{"compound": "OH-terminated amorphous SiO2 (4.1 OH nm⁻²)", "system": "reaction Ru(tmm)(CO)3 → Ru(tmm)(CO)2* + CO (Ru(tmm)(CO)3 = tricarbonyl(trimethylenemethane)ruthenium) at a full inhibitor layer of tris(dimethylamino)(methyl)silane (bound by SiMe(NMe2)3 + H* → SiC5H15N2* + C2H7N; 1.4 per nm²), less one molecule per cell,, 10 Pa gas pressure, 1.45 nm² cell", "method": "transition-state theory on optB88-vdW//r2SCAN+rVV10", "remark": "not checked against measurements; an unconfirmed saddle; one patch of a glass that a learned potential made; the slab has a lower form; with estimated vibrations", "log10 of the net rate per site in s⁻¹ at 150 °C, for this reaction in the absence of competing ones": -12.1, "log10 of the net rate per site in s⁻¹ at 250 °C, for this reaction in the absence of competing ones": -10.1, "log10 of the net rate per site in s⁻¹ at 350 °C, for this reaction in the absence of competing ones": -8.8}
{"compound": "OH-terminated amorphous Al2O3 (7.2 OH nm⁻²)", "system": "reaction C2H5S2* + H* → ethanedithiol at a full inhibitor layer of 1,2-ethanedithiol (bound by ethanedithiol + OH* → C2H5S2* + H2O; 2.7 per nm²), lateral cell area: 1.11 nm²", "method": "transition-state theory on r2SCAN+rVV10", "remark": "this method missed its lab check on layers' densities and losses; one patch of a glass that a learned potential made; the loss may only thin the layer; the reference surface relaxed to a lower form; the slab has a lower form", "log10 of the net rate per site in s⁻¹ at 150 °C, for this reaction in the absence of competing ones": 5.7, "log10 of the net rate per site in s⁻¹ at 250 °C, for this reaction in the absence of competing ones": 7.9, "log10 of the net rate per site in s⁻¹ at 350 °C, for this reaction in the absence of competing ones": 9.5, "log10 of the net rate per site in s⁻¹ at 450 °C, for this reaction in the absence of competing ones": 10.5}
{"compound": "OH-terminated amorphous HfO2 (6.7 OH nm⁻²)", "system": "reaction HfCpCl3 → Hf(C5H5)Cl2* + Cl* (HfCpCl3 = trichloro(cyclopentadienyl)hafnium), 10 Pa gas pressure, 1.19 nm² cell", "method": "transition-state theory on HSE06-D3(BJ)//r2SCAN+rVV10", "remark": "r2SCAN+rVV10 missed its lab check on sticking probabilities; one patch of a glass that a learned potential made; the product can fall back, so it assumes a further step that takes 1 s", "log10 of the net rate per site in s⁻¹ at 150 °C, for this reaction in the absence of competing ones": -2.7, "log10 of the net rate per site in s⁻¹ at 250 °C, for this reaction in the absence of competing ones": -2.3, "log10 of the net rate per site in s⁻¹ at 350 °C, for this reaction in the absence of competing ones": -2.0, "log10 of the net rate per site in s⁻¹ at 450 °C, for this reaction in the absence of competing ones": -1.7}
{"compound": "bare Ru(0001) surface", "system": "reaction Ru(EtCp)(dmpd) → C14H19Ru* + H* (by C-H scission; Ru(EtCp)(dmpd) = (2,4-dimethylpentadienyl)(ethylcyclopentadienyl)ruthenium) at a full inhibitor layer of (dimethylamino)trimethylsilane (bound by SiMe3(NMe2) → SiC5H14N* + ½ H2; 1.9 per nm²), 10 Pa gas pressure, 1.57 nm² cell", "method": "transition-state theory on rev-vdW-DF2//r2SCAN+rVV10", "remark": "not checked against measurements; assumes that the H is carried off; the inhibitors move aside, over an unknown barrier; with estimated vibrations", "log10 of the net rate per site in s⁻¹ at 150 °C, for this reaction in the absence of competing ones": -7.1, "log10 of the net rate per site in s⁻¹ at 250 °C, for this reaction in the absence of competing ones": -5.9, "log10 of the net rate per site in s⁻¹ at 350 °C, for this reaction in the absence of competing ones": -5.1}
{"compound": "(0001) surface of β-Si3N4 with 6.0 OH and 6.0 NH groups per square nanometre", "system": "reaction N-H* + MoOF4 → N-MoOF3* + HF, 10 Pa gas pressure, 1.50 nm² cell", "method": "transition-state theory on r2SCAN+rVV10", "remark": "this method missed its lab check on sticking probabilities; a lower path may exist; includes a surface proton's move; other bonds change too; the slab has a lower form; with estimated vibrations", "log10 of the net rate per site in s⁻¹ at 150 °C, for this reaction in the absence of competing ones": -13.6, "log10 of the net rate per site in s⁻¹ at 250 °C, for this reaction in the absence of competing ones": -10.8, "log10 of the net rate per site in s⁻¹ at 350 °C, for this reaction in the absence of competing ones": -9.0, "log10 of the net rate per site in s⁻¹ at 450 °C, for this reaction in the absence of competing ones": -7.7}
{"compound": "m-ZrO2(-111) hydroxylated with 4.5 bridging OH nm⁻²", "system": "reaction C3H9OSi* + H* → C3H10OSi at a full inhibitor layer of (dimethylamino)trimethylsilane (bound by SiMe3(NMe2) + H* → SiC3H9* + C2H7N; 3.0 per nm²), lateral cell area: 1.33 nm²", "method": "transition-state theory on HSE06-D3(BJ)//r2SCAN+rVV10", "remark": "r2SCAN+rVV10 missed its lab check on layers' densities and losses; the loss may only thin the layer", "log10 of the net rate per site in s⁻¹ at 150 °C, for this reaction in the absence of competing ones": -6.3, "log10 of the net rate per site in s⁻¹ at 250 °C, for this reaction in the absence of competing ones": -1.6, "log10 of the net rate per site in s⁻¹ at 350 °C, for this reaction in the absence of competing ones": 1.6, "log10 of the net rate per site in s⁻¹ at 450 °C, for this reaction in the absence of competing ones": 3.9}
{"compound": "bare Cu(111) surface", "system": "reaction [C5H4N]* + RuCp2 → C5H5* + [C5H4N]Ru(C5H5)* (RuCp2 = bis(cyclopentadienyl)ruthenium) at a full inhibitor layer of pyridine (bound by pyridine → C5H4N* + ½ H2; 4.7 per nm²), 10 Pa gas pressure, 1.48 nm² cell", "method": "transition-state theory on r2SCAN+rVV10", "remark": "not checked against measurements; from a constrained structure, not a true saddle; the final products' energy is unknown; with estimated vibrations", "log10 of the net rate per site in s⁻¹ at 150 °C, for this reaction in the absence of competing ones": -70.8, "log10 of the net rate per site in s⁻¹ at 250 °C, for this reaction in the absence of competing ones": -57.2, "log10 of the net rate per site in s⁻¹ at 350 °C, for this reaction in the absence of competing ones": -47.9}
{"compound": "clean TiN(100)", "system": "reaction APTES → Si(OEt)2(C3H8N)* + OEt* (APTES = (3-aminopropyl)triethoxysilane), 10 Pa gas pressure, 1.16 nm² cell", "method": "transition-state theory on optB88-vdW//r2SCAN+rVV10", "remark": "r2SCAN+rVV10 missed its lab check on sticking probabilities; crowded by its periodic images; the product can fall back, so it assumes a further step that takes 1 s; the product is barely a minimum", "log10 of the net rate per site in s⁻¹ at 150 °C, for this reaction in the absence of competing ones": -5.9, "log10 of the net rate per site in s⁻¹ at 250 °C, for this reaction in the absence of competing ones": -4.3, "log10 of the net rate per site in s⁻¹ at 350 °C, for this reaction in the absence of competing ones": -3.2, "log10 of the net rate per site in s⁻¹ at 450 °C, for this reaction in the absence of competing ones": -2.6}
{"compound": "bare W(110) surface", "system": "reaction SiH2(NEt2)2 → SiH(NEt2)2* + H* (SiH2(NEt2)2 = bis(diethylamino)silane) at a full inhibitor layer of (dimethylamino)trimethylsilane (bound by SiMe3(NMe2) → SiC5H14N* + ½ H2; 2.0 per nm²), 10 Pa gas pressure, 1.48 nm² cell", "method": "transition-state theory on rev-vdW-DF2//r2SCAN+rVV10", "remark": "not checked against measurements; from a constrained structure, not a true saddle; the inhibitors move aside, over an unknown barrier; the top may be a constrained point on the way into the layer; with estimated vibrations", "log10 of the net rate per site in s⁻¹ at 150 °C, for this reaction in the absence of competing ones": -5.3, "log10 of the net rate per site in s⁻¹ at 250 °C, for this reaction in the absence of competing ones": -4.8, "log10 of the net rate per site in s⁻¹ at 350 °C, for this reaction in the absence of competing ones": -4.5}
{"compound": "bare Mo(110) surface", "system": "reaction Mo(CO)6 → Mo(CO)5* + CO* at a full inhibitor layer of 1-octanethiol (bound by OctSH → C8H17S* + ½ H2; 5.9 per nm²), less one molecule per cell,, 10 Pa gas pressure, 1.54 nm² cell", "method": "transition-state theory on optB88-vdW//r2SCAN+rVV10", "remark": "not checked against measurements; from a constrained structure, not a true saddle; the final products' energy is unknown; the reference layer relaxed to a lower form; the top may be a constrained point on the way into the layer; with estimated vibrations", "log10 of the net rate per site in s⁻¹ at 150 °C, for this reaction in the absence of competing ones": -44.8, "log10 of the net rate per site in s⁻¹ at 250 °C, for this reaction in the absence of competing ones": -36.3, "log10 of the net rate per site in s⁻¹ at 350 °C, for this reaction in the absence of competing ones": -30.5}